{"compound": "clean RuAl(110) slab", "system": "N atom (bonded to 2 H, and to 2 Ru of the surface) of intact adsorbed NH2, coverage 1.00 per nm²", "method": "RPBE ΔSCF on r²SCAN+rVV10 geometries", "remark": "its lab check passed, but had no case like this", "N 1s BE (vs. EF, one-point calibration to experiment) [eV]": 398.43}
{"compound": "pristine W(110)", "system": "N atom (in C5H15N2Si; bonded to 2 C and Si) of reacted SiMe2(NMe2)2 (split into C5H15N2Si (on W) and CH3 (on W)), coverage 0.88 per nm²", "method": "RPBE ΔSCF on r²SCAN+rVV10 geometries", "remark": "its lab check passed, but had no case like this; other products may be lower", "N 1s BE (vs. EF, one-point calibration to experiment) [eV]": 398.31}
{"compound": "pristine Mo(110)", "system": "N atom (in C2H6N; bonded to 2 C, and to 2 Mo of the surface) of the adsorbed product of the step SiMe3(NMe2) → SiMe3* + NMe2*, coverage 0.89 per nm²", "method": "PBEsol ΔSCF on r²SCAN+rVV10 geometries", "remark": "its lab check passed, but had no case like this; the product may have lower forms", "N 1s BE (vs. EF, one-point calibration to experiment) [eV]": 398.64}
{"compound": "clean ZrN(100) slab", "system": "surface N atom (bonded to 5 Zr; level with the surface's top heavy atom; one of 13 alike)", "method": "RPBE ΔSCF on r²SCAN+rVV10 geometries", "remark": "its lab check passed, but had no case like this", "N 1s BE (vs. EF, one-point calibration to experiment) [eV]": 396.89, "EB(N 1s) − EB(substrate N 1s) [eV]": -0.40}